Computed values

Crystal & System & Functional & Remark & Result \\
\hline
clean (100) surface of NiO & etch step CH2F2(g) → CH2F (on 1 Ni and 1 O) + F (on 1 Ni) (CH2F2 breaking its C-F bond), 1.38 nm^2 surface supercell & r2SCAN+rVV10 & not checked against measurements; no Hubbard U & pre-reaction adsorption energy, negative for a bound state -0.51 eV; ΔE from the separated reactants to the product -0.40 eV \\
an extra Co atom in silicon-rich hydrogenated amorphous silicon nitride (SiN:H) with 13% H & charge -1, Fermi level at mid-gap, mean over cells' lowest sites & r2SCAN+rVV10 on r2SCAN geometries & not checked against measurements; the glass is a bond-switching model & incorporation energy with respect to bulk Co 0.85 eV; solution energy relative to an isolated Co atom -4.04 eV \\
decomposition of surface-bound MoOCl3 to surface-bound MoCl3 and O on Mo(110) with 23.2 coadsorbed B atoms per nm² & cell cross-section 1.12 nm^2 & rev-vdW-DF2 & this method missed its lab check on clean surfaces' barriers; the barrier may be too high, as the path starts above the reactants' lowest state & forward activation barrier from the adsorbed reactant 1.31 eV; apparent activation barrier, referenced to the gas-phase reactant -2.09 eV; ETS(covered) − ETS(clean), both relative to the gas phase 2.70 eV \\
a-In-Ga-O (cation ratio In:Ga = 1:5) & O atom (neighbours Ga at 1.88 Å (which has 5 O), Ga at 2.01 Å (5 O), In at 2.23 Å (5 O), In at 2.65 Å (6 O)), defect-free, melt-quenched sample 5, broadened by 1 eV, energy scale aligned to the experimental peak of ZnO & r2SCAN with a full core hole & not checked against measurements; a learned potential made the glass & X-ray absorption cross-section σ at O K-edge peak 1 of 3 1.17 Mb; σ_peak (O K-edge, 2nd of 3 peaks) 0.79 Mb; O K-edge XANES peak cross-section (peak 3 of 3) 0.73 Mb \\
single Co adatom on the Al(110) surface & - & transition-state theory on RPBE with r2SCAN+rVV10's prefactor & the same calculation in r2SCAN+rVV10 missed its lab check on barriers; the adatom is metastable, as it's lower once it enters or rearranges the surface; the prefactor is assumed, and may be tenfold off & adatom hop rate per path along the second-easiest diffusion direction at 25 °C 2.1e-12 s⁻¹; adatom hop rate per path along the second-easiest diffusion direction at 100 °C 1.8e-07 s⁻¹; adatom hop rate per path along the second-easiest diffusion direction at 250 °C 0.071 s⁻¹; adatom hop rate per path along the second-easiest diffusion direction at 400 °C 91 s⁻¹ \\
P substituting for Co at the Σ9 (221)[1-10] symmetric tilt grain boundary in fluorite CoSi2 & 0.79 solute atoms per nm² & r2SCAN + Landauer transport & this method missed its lab check on pure metals' clean boundaries; the solute hardly binds there; the solute's site lies off the boundary plane; may not be converged & RA_doped − RA_clean 0.1 fΩ m²; ASR (area-specific resistance) 2.08 fΩ m²; mean electron reflection probability 62.8 %; areal Landauer conductance 0.3021 ×10¹⁵ S/m² \\
protonolysis reaction TaCl3I2(g) + HI(g) → TaCl2I3(g) + HCl(g) & - & transition-state theory with Eckart tunneling on ωB97M-V//ωB97X-D3(BJ) & this method missed its lab check on rates & log10(k∞/cm³ molecule⁻¹ s⁻¹) at 100 °C -19.3; log10(k∞/cm³ molecule⁻¹ s⁻¹) at 200 °C -18.2; log10(k∞/cm³ molecule⁻¹ s⁻¹) at 300 °C -17.4; log10(k∞/cm³ molecule⁻¹ s⁻¹) at 400 °C -16.8 \\
non-crystalline In–Ga–Zn oxide with [In]:[Ga]:[Zn] = 3:1:1 & O atom (bonded to 2 In and 1 Ga; 3.55 Å from the defect) at an O vacancy with one H 4.0 Å away (charge -1; as H on metal; the missing O was bonded to 2 In and 2 Zn; the metals nearest to the vacant site are Ga at 1.6 Å, In at 1.6 Å, Zn at 2.1 Å, Ga at 3.2 Å and Zn at 3.4 Å) & HSE06 on r2SCAN geometries & such values missed their lab check; a learned potential made the glass; it may ionize in a larger cell; metals trap two of the electrons, and in HSE06 such forms are almost never as stable as charge +1 & electric quadrupole coupling constant C_Q of the O-17 nucleus 5.56 MHz \\